Simulation summary

SrMgCu (space group Pnma, No. 62) by DFT-r2SCAN -> net magnetization 0.0 μB per atom
Na3SrBiO5 (space group P-1, No. 2) by DFT-r2SCAN -> net magnetization 0.0 μB per atom
Ac2BeO4 (space group C2/m, No. 12) by DFT-HSE06 -> net magnetization 0.0 μB per atom
Mg2ZnBe2Se5 (space group C2, No. 5) by r2SCANh -> net magnetization 0.0 μB per atom
Rb2CO3 (space group Pnma, No. 62) by r2SCAN+rVV10 -> net magnetization 0.0 μB per atom
TmTe3 (space group Cmcm, No. 63) by optB86b-vdW (remark: 4f moments left out) -> net magnetization 0.0 μB per atom
Cr3VO6 (space group P-1, No. 2) by r2SCAN+U -> net magnetization 0.0 μB per atom
LuScF6 (space group Fm-3m, No. 225) by DFT-r2SCAN -> net magnetization 0.0 μB per atom
double perovskite Ca2FeOsO6 by DFT-r2SCAN -> net magnetization 0.0 μB per atom
GdZnI5 (space group C2/c, No. 15) by DFT-r2SCAN (remark: the magnetic order is undecided) -> net magnetization 0.0 μB per atom
KIrTe2 (space group R-3m, No. 166) by DFT-r2SCAN -> net magnetization 0.0 μB per atom
U3ScSb5 (space group P6_3/mcm, No. 193) by r2SCAN+rVV10 (remark: the magnetic order is undecided) -> net magnetization 0.8 μB per atom